First-principles data

formula; case; method; length of the new titanium–oxygen bond in the reaction product [Å]
hydroxylated α-phase Al₂O₃(0001) at 15.3 bridging OH per nm²; "reaction O-Ti(OiPr)3* + H2O → O-Ti(OH)(OiPr)2* + iPrOH (co-reactant's ligand exchange; following O-H* + Ti(OiPr)4 → O-Ti(OiPr)3* + iPrOH; the grafted Ti is bonded to one O and two OH of the surface), 1.37 nm² supercell"; r²SCAN+rVV10; 1.88